Compound & Symmetry & Case & Functional & Remark & Result \\
\hline
amorphous Al$_2$O$_3$ with 7.2 OH/nm² & - & reaction Ru(tmm)(CO)3 → Ru(tmm)(CO)2* + CO (Ru(tmm)(CO)3 = tricarbonyl(trimethylenemethane)ruthenium) at a full inhibitor layer of acetic acid (bound by AcOH + OH* → C2H3O2* + H2O; 5.4 per nm²), less one molecule per cell,, simulation cell cross-section 1.11 nm² & r2SCAN+rVV10 & not checked against measurements; from a constrained structure, not a true saddle; one patch of a glass that a learned potential made; the reference layer relaxed to a lower form; the slab has a lower form & transition-state energy (relative to the separated reactants) 2.73 eV; activation barrier (from the adsorbed state) 3.30 eV; shift of the transition-state energy by the inhibitor (inhibited less uninhibited surface, each at its best site) 1.95 eV \\
wurtzite Al0.75Sc0.25N with Gd on 16.7% of the cation sites & - & stress-free, one quasi-random Al28Sc12Gd8N48 cell & DFT-LDA & - & static permittivity perpendicular to c (at fixed strain) 10.94; static permittivity along c (at fixed strain) 15.04 \\
gaseous Si(NHtBu)⁻ & - & triplet, anion of: (tert-butylamido)silicon & r2SCAN-D4//ωB97X-D3(BJ) & the singlet is spin-contaminated, so the true gap may differ much; a ground state's spin is unsure; the ion is at best metastable & electronic energy of the singlet relative to the triplet 0.09 eV \\
hcp Ru Σ7 (21-30)[0001] symmetric tilt GB with Mo at the boundary & - & substitutional at Ru site, 1.64 solute atoms/nm² & r²SCAN & - & shortest Mo-Ru distance 2.64 Å; Bader charge of the Mo solute 0.82 e; expansion normal to the boundary, relative to the clean one 0.01 Å \\
Heusler ScNi$_2$Sn & No. 225 & - & r2SCAN + Boltzmann transport with electron-phonon scattering & this method missed its lab check on Hall coefficients for a constant mean free path & ordinary weak-field Hall coefficient at 295 K (negative if electron-like) 5.93 ×10⁻¹⁰ m³/C; phonon-limited Hall mobility at 295 K 14 cm²/(V s) \\
free-standing (101) slab of nonpolar orthorhombic (Pbcn) ZrO$_2$ with 7 cation layers & - & indexing cell: 5.0 × 5.6 × 5.2 Å, adsorbates: none & HSE06 on r2SCAN+rVV10 geometries & not checked against measurements; the Pbcn crystal isn't quite a minimum; the k-mesh can miss a band edge & ionisation energy (face with the higher vacuum level) 7.23 eV; ionisation energy (face with the lower vacuum level) 6.57 eV; electron affinity (face with the higher vacuum level) 2.50 eV; electron affinity (face with the lower vacuum level) 1.84 eV; calculated band gap (counting any surface states) 4.73 eV \\
Zn_Ni defect 0.7 Å beneath the Si-terminated (111) surface of NiSi$_2$ & - & Zn does not stay on-site when relaxed & BEEF-vdW on rescaled rev-vdW-DF2 geometries & the same calculation in rev-vdW-DF2 missed its lab check on pure metals & substitution energy (Zn taken from solid Zn, Ni returned to ferromagnetic solid Ni) 1.81 eV; segregation energy (from the like site 3.8 Å deep, negative if this site is favored) -1.16 eV \\
Pca21-phase Hf$_{0.5}$Zr$_{0.5}$O$_2$ doped with 6.25% Gd and 3.12% Ti (cation-site basis) and containing 1.56% compensating O vacancies (O-site basis) & - & zero external stress, single Zr$_{15}$Hf$_{14}$Gd$_2$TiO$_{63}$ SQS cell, concerted ferroelectric switching via tetragonal geometry & r2SCAN+rVV10 & this method missed its lab check; real films switch at far lower fields & intrinsic coercive field from the path's steepest slope (forward) 9.1 MV/cm; intrinsic coercive field from the path's steepest slope (backward) 9.1 MV/cm \\
Hf(HBr)(NH)Br3 adsorbed on Hf/N-terminated HfN(100) & - & - & r2SCAN+rVV10//rev-vdW-DF2 & the same calculation in rev-vdW-DF2 missed its lab check; the program warned about an electronic state & formation energy (against Hf(s), HBr(g), NH3(g) and H2(g)) -10.59 eV \\
Ir(111) surface carrying 15.7 adsorbed nitrogen atoms per nm², with no termination before adsorption & - & 0.76 nm^2 surface supercell & r2SCAN+rVV10 & a rebuilt layer, which a real surface needn't reach; this method missed its lab check on level shifts & work function 5.95 eV; change in work function from the unmodified surface 0.30 eV \\
β-Si$_3$N$_4$(0001) with 6.0 OH/nm² and 6.0 NH/nm² & - & reaction Ru(PhEt)(Et-chd) → RuC8H12(H)* + C8H10* (addition of the surface's N-H to its Et-chd ligand and its Ru, with what it took from the surface in brackets, in which further bonds part too; Ru(PhEt)(Et-chd) = (1-ethyl-1,4-cyclohexadiene)(ethylbenzene)ruthenium), supercell area 1.50 nm², p$_{gas}$ = 10 Pa & transition-state theory on rev-vdW-DF2//r2SCAN+rVV10 & this method missed its lab check on sticking probabilities; a by-product's leaving isn't counted; a higher saddle may lie on the way; a lower path may exist; a spin crossing wasn't calculated; other bonds change too; the path runs on past a lower product; the product can fall back, so it assumes a further step that takes 1 s; the slab has a lower form; with estimated vibrations & log10 of the net rate per site in s⁻¹, ignoring competing reactions (150 °C) -32.7; log10 of the net rate per site in s⁻¹, ignoring competing reactions (250 °C) -29.5; log10 of the net rate per site in s⁻¹, ignoring competing reactions (350 °C) -27.3; log10 of the net rate per site in s⁻¹, ignoring competing reactions (450 °C) -25.6 \\
an O vacancy in amorphous Ga-Zn oxide (Ga:Zn = 1:5) & - & - & HISS & a learned potential made the glass; not checked against measurements; in r2SCAN it would probably ionise first at most sites; a larger cell would probably lower r2SCAN's barrier at most sites & standard deviation over sites of the lowest single-hop barrier (charge 0, the vacancy moves) 0.71 eV \\
BuPO3H2 adsorbed on bare β-Mo2N(001) & - & undissociated, 0.69 molecules/nm² & r2SCAN+rVV10 & partly dissociated, with a bond stretched by over 18%; the surface is metastable, as it has a lower form; at best metastable, as a reacted form is lower in r2SCAN+rVV10 & shortest bond from adsorbate P to surface Mo 2.63 Å; shortest bond from adsorbate O to surface Mo 2.06 Å; largest change in P-O bond length on adsorption 0.323 Å; largest change in P-C bond length on adsorption 0.049 Å \\
amorphous In-Ga-Zn oxide (In:Ga:Zn = 1:3:2) & - & Ga atom (bonded to 5 O; 3.09 Å from the defect) at an O vacancy (charge 0; the missing O was bonded to 1 In, 1 Ga and 1 Zn; nearest metals Ga at 1.4 Å, Zn at 1.6 Å, In at 2.4 Å, Ga at 3.1 Å and In at 3.4 Å) & HSE06 on r2SCAN geometries & such values missed their lab check; a learned potential made the glass & quadrupole coupling C_Q of ⁷¹Ga -12.8 MHz \\
a-In-Ga-O (cation ratio In:Ga = 1:5) & - & O atom (bonded to 1 In and 2 Ga at 1.82 to 2.22 Å), quenched, defect-free, sample ID 2 & LAK on r2SCAN geometries & such values missed their lab check; a learned potential made the glass & quadrupole coupling C_Q of ¹⁷O 4.82 MHz \\
aqueous Si-N bond rupture in the Si(OSiH$_3$)$_2$(NH$_2$)-NHSiH$_3$ cluster model of Si oxynitride with HF as the etching species & - & plus 3 explicit H2O, etchant conc. 1 M, proceeding associatively & LC-ωPBE-D3(BJ)/SMD//B3LYP-D4 & this method missed its lab check; the change with temperature is unreliable; probably overstates the barrier, as another protonated group would leave first; ωB97M-V's Si-N barriers are far below those from measured etch rates & log10 of the Eyring rate per bond in s⁻¹ (80 °C, 1 mol/L of etchant) 5.8 \\
underdense amorphous InGaZnO$_4$ of density 5.53 g/cm³ & - & In atom (neighbours O at 2.07, 2.11, 2.12, 2.18 and 2.24 Å; H at 2.43 Å; nearest metal Zn at 3.05 Å; 2.43 Å from the defect) at interstitial H (charge 0; as H on metal; nearest metals Zn at 1.8 Å, In at 2.4 Å, Zn at 2.5 Å, In at 2.9 Å and Ga at 3.2 Å) & LAK on r2SCAN geometries & a learned potential made the glass; the isotropic part lacks core polarization; this form is never the stable one in HSE06 & isotropic ¹¹⁵In hyperfine coupling -106 MHz; principal ¹¹⁵In hyperfine value (smallest in size) -101 MHz; principal ¹¹⁵In hyperfine value (middle in size) -107 MHz; principal ¹¹⁵In hyperfine value (largest in size) -109 MHz \\
Si & Fd-3m & coherent twin boundary on (111) & LDA on r2SCAN geometries & not checked against measurements & fault energy 7.0 mJ/m² \\
niobium nitride & No. 187 & dissolved Co, chemical potentials bounded by the elemental phases or spontaneous vacancy formation, competing compounds not considered & optB86b-vdW on r2SCAN geometries & the same calculation in r2SCAN missed its lab check; this route is in doubt & equilibrium activation energy of diffusion by N vacancies, from its most stable site (Nb-rich) 4.98 eV; equilibrium activation energy of diffusion by N vacancies, from its most stable site (N-rich) 12.99 eV \\
gaseous SiOCl(OH) & - & name: chloro(hydroxo)oxosilicon & B2GP-PLYP-D3(BJ)//ωB97X-D3(BJ) & not checked against measurements & vertical ionization energy 11.21 eV; adiabatic ionization energy 10.58 eV; vertical electron affinity 0.14 eV; adiabatic electron affinity 1.19 eV; anion vertical detachment energy 2.56 eV \\
the aqueous cleavage of the Sc-N bond of Sc(OH)2(H2O)-NHSc(OH)2(H2O) (a cluster model of ScN) by F⁻ & - & 3 further explicit waters, etchant at 1 mol/L, a path on which the metal first binds the new group & PBE0-D3(BJ)/SMD//B3LYP-D4 & this method missed its lab check; the change with temperature is unreliable; the metal has fewer neighbors than in many solids, so may react far more easily than its film; the metal may hold too few waters; ωB97M-V's barriers on metals are below measured ones; forms with a further bridge, which can be much lower, were left out & log10 of the Eyring rate per bond in s⁻¹ (80 °C, 1 mol/L of etchant) 6.9 \\
reaction Ru(acac)2(CO)2(g) + 3/2 [Al(N(CH3)2)3]2(g) → RuAl(s) + 2 Al(N(CH3)2)2(acac)(g) + 5 CH3NCH2(g) + 2 CO(g) + 5/2 H2(g) & - & acac: acetylacetonate & ωB97M(2) with measured sublimation enthalpies and rev-vdW-DF2's formation energy of the solid & the same calculation in ωB97M-V missed its lab check & reaction enthalpy at 298 K 6.29 eV \\
neutral O atom interacting with a neutral Ir atom in vacuum & - & collision: head-on, energy: CM frame, electronic state: lowest found & scalar-relativistic ωB97M-V & not checked against measurements & distance of closest approach (at 300 eV) 0.683 Å; distance of closest approach (at 1000 eV) 0.486 Å; distance of closest approach (at 3000 eV) 0.3297 Å \\
neutral Mg atom interacting with a neutral Ge atom in vacuum & - & screened-to-unscreened ratio of the internuclear potential, for the lowest state found & scalar-relativistic r2SCAN & not checked against measurements & screening function (0.2 Å apart) 0.266; screening function (0.25 Å apart) 0.210; screening function (0.3 Å apart) 0.165; screening function (0.35 Å apart) 0.131; screening function (0.4 Å apart) 0.104; screening function (0.45 Å apart) 0.0843 \\